- Mo3Nb2VS12, sheet: PET-OMAD-S (machine-learned potential) alloy formation energy referenced to the corresponding MoVS4 and MoNbS4 sheets 1.601 meV per atom
- V2NbMo3S12, ultrathin sheet: DFT (LDA) (remark: doubtful: it includes the strain energy of another functional's geometry) alloy formation energy referenced to the corresponding MoVS4 and MoNbS4 sheets 2.368 meV per atom